Calculated properties

| compound | symmetry | case | method | result |
|---|---|---|---|---|
| V3Mn3Si2 | R32 | - | DFT (r2SCAN) | formation energy -0.41 eV atom⁻¹ |
| Ag3PSe4 | I-42m, No. 121 | temperature: 600, bands: hse06, doping: 21 | r2SCAN's bands fitted to HSE06's (with spin-orbit coupling) | bandgap of the input band structure (HSE06 with spin-orbit coupling, negative if the bands overlap) 1.29 eV |
| La2CuSbSe4S | Pnma, No. 62 | - | r2SCAN+rVV10 | K0 62 GPa |
| AuAlSi2As4 | I-4, No. 82 | - | DFT (r2SCAN) | volume per atom 22.1 Å³/atom |